* Ca₅SnZn₄ (P4/mmm): r2SCAN reflectance (450 nm) 53 %, reflectance (550 nm) 56 %, reflectance (633 nm) 58 %, reflectance (650 nm) 59 %
* ordered Zr₀.₅Ti₂.₅Mn₂ (P4/mmm): r2SCAN + SOC spin magnetisation 0.19 T
* Ti3NbIn2N2 (P3m1): r2SCAN electrons per atom (filled shells, Ti 3d) 2.7, band centre from the Fermi level (filled shells, Ti 3d) -2.63 eV, electrons per atom (filled shells, Nb 4d) 4.0, band centre from the Fermi level (filled shells, Nb 4d) -2.97 eV, electrons per atom (filled shells, In 5s) 1.1, band centre from the Fermi level (filled shells, In 5s) -6.11 eV
* Cs₃F₈Mo (I4̄2m): r2SCAN+U site moments (Mo) 0.61 μB